{"formula": "monoclinic palladium tin sulfide (PdSnS4)", "sg": "No. 10", "case": "Ag_Pd, 25% Ag-doped", "xc": "HSE06+D3(BJ)", "calculated widest gap near the Fermi level [eV]": 0.227, "calculated gap between filled and empty levels [eV]": 0.000}
{"formula": "hexagonal sodium lithium oxide (NaLiO2)", "sg": "No. 194", "xc": "HSE06 hybrid DFT", "calculated smallest direct gap [eV]": 3.762, "hole mass (harmonic mean over directions) [m_e]": 1.637}
{"formula": "cubic IrRh7 intermetallic", "sg": "No. 225", "case": "V_Ir^{0}, 32-atom supercell, Rh-rich conditions", "xc": "MACE-MPA-0 (machine-learned potential)", "formation energy [eV]": 1.78}
{"formula": "hexagonal Zr4C2SbAs", "sg": "No. 187", "case": "Zn_As, 1 in every 4 substituted", "xc": "r2SCAN meta-GGA", "substitution energy [eV]": 2.42}